First-principles data

We ran rev-vdW-DF2 on the decomposition of adsorbed Ir(hfac)(CO) to adsorbed Ir(CO) and adsorbed hexafluoroacetylacetonate on Ir(100) (hfac: hexafluoroacetylacetonate) (remark: the barrier may be too low, as DFT didn't follow the whole path) and found that its Ir-O separation at the saddle point for the dissociating bond is 3.05 Å, its magnitude of the TS imaginary frequency with the slab atoms held fixed is 53 1/cm, its q$_{Bader}$(ads) at the TS is -1.06 e and its ΔZPE‡ (forward) is -0.02 eV.